Task: estimate the r2SCAN+rVV10 result for a Hf_{Ti} center (6-fold site) in Ti2Ni (space group No. 227) (1 in 16).
Answer: substitution energy 0.22 eV

Q: What does HISS give for a (10-10)-oriented Ta2Mn3Si surface (space group No. 194) (12.5 Å film)?
A: The density of states within about 0.2 eV of the Fermi level is 0.350 states/eV per atom and the largest spin moment on one atom is 4.156 μB.